{"compound": "PdSn5", "space_group": "Fmmm", "system": "Au substituting for Pd, 1 in 4", "method": "PBEsol", "energy of substitution [eV]": 0.74}
{"compound": "GaAgPdPt", "space_group": "No. 99", "method": "HISS", "c33 [GPa]": 191.3, "c44 [GPa]": 67.76, "isotropic Poisson ratio (VRH)": 0.339}
{"compound": "VRh6Al", "space_group": "P4/mmm", "system": "Cu substituting for Rh (site 2 of 2), 1 in 24", "method": "AM05", "remark": "doubtful: it includes the strain energy of another functional's geometry", "energy of substitution [eV]": 0.45}
{"compound": "Co3Fe2Ge", "space_group": "No. 164", "method": "PBEsol", "theoretical VBM–CBM gap [eV]": 0.00}